First-principles data

Task: estimate the r²SCAN result for the neutral Ag(In) defect in tetragonal AgInSe₂ (32-atom cell, from the pure elements).
Answer: formation energy 2.5 eV

Task: estimate the PET-OMat-S (machine-learned potential) result for cubic NaAu₃ (Fm3̄m).
Answer: V/N 19 Å^3/atom

Task: estimate the GGA-PBEsol result for the (10-10) surface of wurtzite InN (P63mc) (9.3 Å film).
Answer: ionization potential (IP) 5.3 eV

Q: What does r²SCAN give for the Ta(Ti) defect in TiSi2-type TiGe₂ (8.33% Ta)?
A: The near-Fermi-level density of states (DOS, window half-width ≈ 0.4 eV) is 0.342 states/eV per atom.

Task: estimate the PET-MAD-S 1.6 (machine-learned potential) result for orthorhombic CdInGaS₄ (Ama2).
Answer: bulk modulus K 37 GPa

Q: What does GGA-PBEsol give for the neutral In(Ga) defect (site 4 of 4) in monoclinic InGa₄Al₂Sb₇ (Cm) (42-atom cell)?
A: The mean radial displacement of the defect's first coordination shell (positive outward) is 0.128 angstrom and the maximum host-atom displacement Δr_max is 0.145 angstrom.

Task: estimate the GGA-PBEsol result for trigonal TiSiCSn (P3m1) (remark: doubtful: it includes the strain energy of another functional's geometry).
Answer: heat of formation 0.7 eV per atom

Q: What does SevenNet-0 (machine-learned potential) give for tetragonal Ba₂WTeO₈ (I4̄)?
A: The Voigt–Reuss–Hill shear modulus is 20.14 GPa, the Young's modulus (Voigt–Reuss–Hill average) is 53.76 GPa, the highest phonon frequency at q = 0 for the cell used in the calculation is 853.7 cm-1, the mixing energy relative to BaWO₄ and BaTeO₄ in the I41/a structure is -3.429 meV/atom, the ν (Hill average) is 0.335 and the polycrystalline P-wave velocity is 3.814 km s⁻¹.

Q: What does r2SCAN+SOC give for the (112̄0) rhombohedral ScTaC₂ surface (R3̄m) (7.9 Å film)?
A: The near-Fermi-level density of states (DOS, window half-width ≈ 0.2 eV) is 0.290 states/eV per atom.

Task: estimate the rev-vdW-DF2 result for a two-dimensional structure of rhombohedral PbSnSe₂Te (R3m) (1 layer).
Answer: heat of formation -0.2 eV per atom

Q: What does EAM (force field) give for cubic PdAu (Pm3̄m)?
A: The V/N is 16 Å^3/atom.

Q: What does PET-OMAD-S (machine-learned potential) give for the Ge(Sb) defect in triclinic Bi₃SbSeTe₅ (P1) (1 in 4) (remark: doubtful: it includes the strain energy of another functional's geometry)?
A: The ΔE_sub is 0.1 eV.

Task: estimate the GGA-PBEsol result for the (001) tetragonal GaBi surface (P4/nmm) (4.7 Å film).
Answer: nearest-neighbor distance averaged over all atoms 2.907 angstrom, film thickness t from the outermost nuclear positions 3.457 angstrom and shortest nearest-neighbor distance 2.907 angstrom

Q: What does GGA-PBEsol give for the neutral V(Nb) defect in monoclinic TiNb₂Al₉ (C2/m) (36-atom cell)?
A: The near-Fermi-level density of states (DOS, window half-width ≈ 0.4 eV) is 0.302 states/eV per atom.

Q: What does PW91 give for B2 RuAl (Pm3̄m)?
A: The near-Fermi-level density of states (DOS, window half-width ≈ 0.2 eV) is 0.776 states/eV per atom and the mean magnitude of the group velocity on the Fermi surface is 5.643 10⁵ m/s.

Task: estimate the GGA-PBE result for orthorhombic CsTlP₂S₆ (Imm2) (remark: doubtful).
Answer: hole eff. mass (directional harmonic avg.) 1.309 mₑ

Q: What does LAK give for the (110) surface of zinc-blende TiC (F-43m) (14.9 Å film)?
A: The ionization potential (IP) is 3.8 eV.

Task: estimate the GGA-PBE result for a (112̄0) slab of TiO (about 8 Å thick, with Sn for the outermost Ti).
Answer: near-Fermi-level density of states (DOS, window half-width ≈ 0.2 eV) 0.491 states/eV per atom

Q: What does GGA-PBEsol give for monoclinic GeSiN₂O (P2₁)?
A: The V/N is 13 Å^3/atom.

Task: estimate the GGA-PBEsol result for the neutral Ge(Mg) defect (site 1 of 2) in rhombohedral Mg₂SnGeO₆ (R3) (40-atom cell).
Answer: theoretical largest gap near E_F 1.828 eV and theoretical E_LUMO − E_HOMO 1.375 eV

Q: What does r²SCAN give for rhombohedral Li₂TaNbO₆ (R3) (remark: doubtful: it includes the strain energy of another functional's geometry)?
A: The mixing energy relative to LiTaO₃ and LiNbO₃ in the R3c structure is 3.077 meV/atom.

Q: What does GGA-PBEsol give for the neutral V(Ti) defect (10-fold site) in orthorhombic ZrTi₃Si₈ (C222) (36-atom cell)?
A: The mean radial displacement of the defect's first coordination shell (positive outward) is -0.033 angstrom and the maximum host-atom displacement Δr_max is 0.126 angstrom.

Q: What does WC give for monoclinic Zr₄Si₅Ge₃ (Cm)?
A: The near-Fermi-level density of states (DOS, window half-width ≈ 0.4 eV) is 0.260 states/eV per atom.

Experimentally, AlN (P63mc) has a band gap of 6.3 eV (wurtzite, 298 K).
Task: estimate the HSE06+D3(BJ) result for AlN.
Answer: theoretical band gap 5.5 eV